DFT results

Task: estimate the r²SCAN+rVV10 result for the reaction Al-O + H2O → Al-OH + H-O of one molecule with one Al-O bond in amorphous Zr2Al2O7 (at one 1.81 Å bond picked as typical, with the attacked Al bonded to 5 O, and the leaving O to 1 Al and 2 Zr at angles of 112° and 133° to the bond) (remark: a learned potential made the glass; other bonds change too; rough, as the saddle's unstable mode wasn't resolved; the attacked bond doesn't fully break; a higher saddle may lie on the way).
Answer: zero-point energy correction to the transition-state energy relative to the free gas and the empty glass 0.07 eV

Task: estimate the r²SCAN+rVV10 result for the reaction Si-O + H2O → Si-OH + H-O of one molecule with one Si-O bond in non-crystalline Hf$_{2}$Si$_{2}$O$_{5}$N$_{2}$ (at a single typical bond 1.59 Å long, where the attacked silicon has 4 Si–O bonds and the leaving oxygen has 1 O–Si and 1 O–Hf bonds 129° apart) (remark: a learned potential made the glass; the attacked bond doesn't fully break).
Answer: zero-point energy correction to the transition-state energy relative to the free gas and the empty glass 0.02 eV

Q: What does r²SCAN+rVV10 give for the etch step (*O)SiF3 + HCl(g) + H2O(g) → *OH + H2O(g) + SiClF3(g) (HCl breaking the last Si-O back bond, with H2O as the proton's relay; once the site has reacted with 1 HF) on hydroxylated α-quartz SiO$_{2}$(0001) (9.7 geminal silanols/nm²) (1.44 nm² slab model)?
A: The zero-point energy difference, transition state minus isolated reactants is 0.25 eV and the zero-point contribution to ΔE$_{rxn}$ from separated reactants to separated products is 0.10 eV.

Task: estimate the r²SCAN+rVV10 result for the reaction Si-N + NH3 → Si-NH2 + H-N of one molecule with one Si-N bond in non-crystalline Si$_{2}$N$_{2}$O (one reaction site chosen for its low-lying saddle point, scissile bond 1.76 Å, target Si with a first shell of 2 O and 2 N, leaving N shared by 3 Si at 116° and 130° to the scissile bond) (remark: a learned potential made the glass; rough, as the saddle's unstable mode wasn't resolved).
Answer: zero-point energy correction to the transition-state energy relative to the free gas and the empty glass 0.13 eV

Q: What does r²SCAN+rVV10 give for the reaction Al-O + H2O → Al-OH + H-O of one molecule with one Al-O bond in amorphous Al2O3 (at one 1.78 Å bond picked as typical, with the attacked Al bonded to 5 O, and the leaving O to 3 Al at angles of 129° and 136° to the bond) (remark: a learned potential made the glass; other bonds change too; rough, as the saddle's unstable mode wasn't resolved; the attacked bond doesn't fully break; a higher saddle may lie on the way)?
A: The zero-point energy correction to the transition-state energy relative to the free gas and the empty glass is 0.07 eV.

Task: estimate the r²SCAN+rVV10 result for the reaction Si-H + HBr → Si-Br + H2 of one molecule with one Si-H bond in amorphous SiCN:H with a hydrogen content of 39 at.% (simulation cell Si$_{36}$N$_{22}$C$_{28}$H$_{54}$) (scissile bond 1.5 Å, one site picked for a low-lying TS, Si reaction center bound to 1 H, 1 N and 2 C, departing H bound to 1 Si) (remark: the glass is a bond-switching model; the highest of 2 saddles).
Answer: zero-point energy correction to the transition-state energy relative to the free gas and the empty glass 0.00 eV

Q: What does r²SCAN+rVV10 give for the reaction Si-O + HCl → Si-Cl + H-O of one molecule with one Si-O bond in FSG (SiOF) with 7 at.% F (modeled as Si$_{36}$F$_{8}$O$_{68}$) (single 1.62 Å bond picked for low TS energy, attacked Si 4-fold coordinated by O, leaving O 2-fold coordinated by Si, bond angle at that O 131°) (remark: the glass is a bond-switching model; rough, as the saddle's unstable mode wasn't resolved; leaves out any barrier to the bond's final parting; a higher saddle may lie on the way)?
A: The zero-point energy correction to the transition-state energy relative to the free gas and the empty glass is 0.08 eV.

Task: estimate the r²SCAN+rVV10 result for the reaction Ti-O + H2O → Ti-OH + H-O of one molecule with one Ti-O bond in non-crystalline TiSi$_{2}$O$_{6}$ (reaction at Ti in 5-fold O coordination, cleaving a representative 1.8 Å bond to O that links 1 Si and 1 Ti at an angle of 123°) (remark: a learned potential made the glass; rough, as the saddle's unstable mode wasn't resolved; the attacked bond doesn't fully break; a higher saddle may lie on the way).
Answer: zero-point energy correction to the transition-state energy relative to the free gas and the empty glass 0.05 eV

Q: What does r²SCAN+rVV10 give for the reaction Ge-O + H2O → Ge-OH + H-O of one molecule with one Ge-O bond in non-crystalline GeO$_{2}$ (scission of a representative 1.75 Å bond, with 4 O around the attacked germanium and 2 Ge subtending 132° at the leaving oxygen) (remark: a learned potential made the glass; the attacked bond doesn't fully break)?
A: The zero-point energy correction to the transition-state energy relative to the free gas and the empty glass is -0.01 eV and the zero-point energy correction to the reaction energy (relative to the free gas and the empty glass) is 0.11 eV.

Q: What does r²SCAN+rVV10 give for the reaction SiH2(g) + CH3* → CH2(SiH3)* (insertion in a surface bond) at a surface C atom on otherwise H-covered 4H-SiC(000-1) (a neighbouring C bears H, 0.98 nm² cell) (remark: a structure isn't fully relaxed)?
A: The zero-point vibrational contribution to the energy of the activated complex, relative to the separated reactants is 0.01 eV, the zero-point vibrational energy (ZPVE) correction to the adsorption energy of the reactant before it reacts is 0.07 eV and the change in the product's energy relative to the separated reactants on including ZPE is 0.09 eV.

Q: What does r²SCAN+rVV10 give for the reaction P-O + H2O → P-OH + H-O of one molecule with one P-O bond in BPSG with an atomic ratio B:P:Si = 3:2:14 (modeled as Si$_{28}$B$_{6}$P$_{4}$O$_{75}$) (at a single typical bond 1.56 Å long, where the attacked phosphorus has 4 P–O bonds and the leaving oxygen has 1 O–P and 1 O–Si bonds 147° apart) (remark: the glass is a bond-switching model; other bonds change too; the highest of 2 saddles; the H passes by way of another atom; a higher saddle may lie on the way)?
A: The zero-point energy correction to the transition-state energy relative to the free gas and the empty glass is 0.01 eV.

Q: What does r²SCAN+rVV10 give for the reaction Si-Si + HF → Si-F + H-Si of one molecule with one Si-Si bond in hydrogenated amorphous silicon carbide (a-SiC:H, 42 at.% H, Si$_{40}$C$_{44}$H$_{60}$ cell) (selected typical bond: 2.48 Å, target Si coordination: 3 C and 1 Si, leaving Si coordination: 3 C and 1 Si, angles to the bond at the leaving atom: 99°, 107°, 110°) (remark: the glass is a bond-switching model; other bonds change too; the highest of 2 saddles)?
A: The zero-point energy correction to the transition-state energy relative to the free gas and the empty glass is -0.02 eV.

Q: What does r²SCAN+rVV10 give for the reaction Si-Si + HF → Si-F + H-Si of one molecule with one Si-Si bond in a-Si:H with C_H = 10 at.% (simulation cell: H$_{12}$Si$_{108}$) (for cleavage of one 2.49 Å bond selected for a low saddle-point energy, between the attacked Si (bonded to 4 Si) and the leaving Si (bonded to 4 Si, at 82°, 111° and 132° to the bond)) (remark: a learned potential made the glass; other bonds change too; some cells of the glass have a lower form; the highest of 2 saddles)?
A: The zero-point energy correction to the transition-state energy relative to the free gas and the empty glass is -0.11 eV.

Task: estimate the r²SCAN+rVV10 result for the reaction OH* + EtOH → OEt* + H2O (EtOH = ethanol) on TiN(111), with a full layer of O in the places of the next N, and H on one O in three (0.93 nm² cell).
Answer: zero-point energy of the transition state less that of the separated reactants -0.02 eV

Task: estimate the r²SCAN+rVV10 result for the etch step PF3(g) → F (on 2 Zn) + PF2 (on 1 O and 1 Zn) (PF3 breaking its P-F bond) on clean wurtzite ZnO(10$\bar{1}$0) surface (1.34 nm² slab model) (remark: the saddle covers only a later part of the step).
Answer: zero-point energy difference, transition state minus isolated reactants 0.00 eV

Task: estimate the r²SCAN+rVV10 result for the reaction Si-O + HCl → Si-Cl + H-O of one molecule with one Si-O bond in porous organosilicate glass (SiCOH) with a CH3:Si ratio of 2:3 (Si$_{27}$C$_{18}$O$_{45}$H$_{54}$ model) (for one representative 1.62 Å Si–O bond, attacked Si coordinated by 3 O and 1 C, leaving O by 2 Si, Si–O–Si angle 150°) (remark: the glass is a bond-switching model; rough, as the saddle's unstable mode wasn't resolved).
Answer: zero-point energy correction to the transition-state energy relative to the free gas and the empty glass 0.11 eV

Q: What does r²SCAN+rVV10 give for the reaction B-N + HF → B-F + H-N of one molecule with one B-N bond in SiBCN glass (H atomic fraction 8%, model stoichiometry Si$_{28}$B$_{24}$N$_{54}$C$_{8}$H$_{10}$) (representative scissile bond of 1.43 Å, attacked B center 3-fold coordinated by N, departing N 3-fold by B, angled 111° and 123° from that bond) (remark: the glass is a bond-switching model; this glass's gap and easiest reactions may be those of defects; the attacked bond doesn't fully break)?
A: The zero-point energy correction to the transition-state energy relative to the free gas and the empty glass is -0.03 eV and the zero-point energy correction to the reaction energy (relative to the free gas and the empty glass) is 0.12 eV.